At the r2SCAN+rVV10 level, a T-phase (P42/nmc) HfO$_2$ (101) film with 5 layers of metal ions and vacuum on both sides (Miller indices referred to a 3.6 × 3.6 × 5.2 Å cell, 4 HF adsorbed per 45 Å² surface cell on each side) (remark: not checked against measurements; it may have no barrier to the lower form; sensitive to the arrangement of H; only metastable) shows a mean bond length of O bound to 3 cations (at the face with the lower vacuum level) of 2.09 Å, a mean Bader charge of O bound to 3 cations (at the face with the lower vacuum level) of -1.30 e, a mean bond length of O bound to 4 cations (at the face with the lower vacuum level) of 2.20 Å, a mean Bader charge of O bound to 4 cations (at the face with the lower vacuum level) of -1.34 e, a mean bond length of H2O bound to 1 cation (at the face with the lower vacuum level) of 2.34 Å and a mean Bader charge of H2O bound to 1 cation (at the face with the lower vacuum level) of 0.04 e.